Computed values

Q: What does r2SCAN give for Ta₂Ru₅B₂P (space group P4/mbm, no. 127)?
A: The formation enthalpy is -0.62 eV/atom.

Task: estimate the r2SCAN result for Cu₃Ag (space group Pmmm, no. 47).
Answer: formation enthalpy 0.09 eV/atom

Task: estimate the r2SCAN+rVV10 result for Rb₃Y₂AcTe₆ (space group C2/m, no. 12).
Answer: formation enthalpy -1.68 eV/atom

Q: What does r2SCAN give for Zr₃Zn₂Al₃ (space group Cmcm, no. 63)?
A: The formation enthalpy is -0.49 eV/atom.

Task: estimate the r2SCAN result for Ca2AuIn3 (space group Pmm2).
Answer: formation enthalpy -0.64 eV/atom

Q: What does r2SCAN give for SrCaAuN (space group Cmcm, no. 63)?
A: The formation enthalpy is -0.87 eV/atom.

Q: What does r2SCAN give for NiIrSn₂ (space group Pnnm, no. 58)?
A: The formation enthalpy is -0.26 eV/atom.

Q: What does r2SCAN+rVV10 give for CrIrTe (space group Cmcm, no. 63)?
A: The formation enthalpy is -0.28 eV/atom.

Task: estimate the r2SCAN result for La₂Cu₃Zn (space group Fmmm, no. 69).
Answer: formation enthalpy -0.23 eV/atom

Q: What does r2SCAN give for RhPd₁₄Ag (space group Amm2, no. 38)?
A: The formation enthalpy is 0.03 eV/atom.

Task: estimate the r2SCAN result for SrAuIn₂ (space group Cmcm, no. 63).
Answer: formation enthalpy -0.64 eV/atom

Q: What does r2SCAN give for CeNi₂Sn (space group Pmma, no. 51)?
A: The formation enthalpy is -0.47 eV/atom.

Q: What does r2SCAN give for Pd₂PtAl (space group Fmmm, no. 69)?
A: The formation enthalpy is -0.67 eV/atom.

Task: estimate the r2SCAN result for PdAu (space group C2/m, no. 12).
Answer: formation enthalpy -0.09 eV/atom

Task: estimate the r2SCAN result for Na2MnV2Se6 (space group C2/m).
Answer: formation enthalpy -1.03 eV/atom

Q: What does r2SCAN give for CaPdCuGa (space group R3m, no. 160)?
A: The formation enthalpy is -0.51 eV/atom.

Task: estimate the r2SCAN+rVV10 result for Rb₂PaS₃ (space group C2/m, no. 12).
Answer: formation enthalpy -1.77 eV/atom

Task: estimate the r2SCAN+rVV10 result for RbScPuCl₆ (space group P3̄1c, no. 163).
Answer: formation enthalpy -2.40 eV/atom

Q: What does r2SCAN give for Zr₂BN (space group Cmcm, no. 63)?
A: The formation enthalpy is -1.37 eV/atom.

Task: estimate the r2SCAN result for Th₂Pt₃CuAl₄ (space group P4̄m2, no. 115).
Answer: formation enthalpy -1.02 eV/atom

Task: estimate the r2SCAN result for Y₄Mg₃Cu (space group P4/mmm, no. 123).
Answer: formation enthalpy -0.12 eV/atom

Q: What does r2SCAN give for LiEuB₃S₆ (space group Cc, no. 9)?
A: The formation enthalpy is -1.03 eV/atom.

Q: What does r2SCAN give for Li₂CuF₅ (space group C2/c, no. 15)?
A: The formation enthalpy is -2.44 eV/atom.

Q: What does r2SCAN give for LiSr₂PtO₆ (space group P2₁/c, no. 14)?
A: The formation enthalpy is -1.79 eV/atom.

Q: What does r2SCAN give for Rb₄PoO₅ (space group P1̄, no. 2)?
A: The formation enthalpy is -1.35 eV/atom.

Q: What does r2SCAN give for ZrV (space group P4/nmm)?
A: The formation enthalpy is 0.07 eV/atom.

Q: What does r2SCAN+rVV10 give for PbAs₂I₈ (space group P1̄, no. 2)?
A: The formation enthalpy is -0.32 eV/atom.

Task: estimate the r2SCAN result for Ru₂Rh₆Pt (space group C2/m, no. 12).
Answer: formation enthalpy 0.00 eV/atom

Q: What does r2SCAN give for MgZr₂Rh₅B₂ (space group P4/mbm, no. 127)?
A: The formation enthalpy is -0.83 eV/atom.

Task: estimate the r2SCAN result for Rh₄AuIn₃ (space group P4/mmm, no. 123).
Answer: formation enthalpy -0.38 eV/atom

Task: estimate the r2SCAN+U+rVV10 result for AgMo₆Br₁₃ (space group P1̄, no. 2).
Answer: formation enthalpy -0.49 eV/atom

Q: What does r2SCAN give for AgGa₆Al₃ (space group Cmc2₁, no. 36)?
A: The formation enthalpy is 0.11 eV/atom.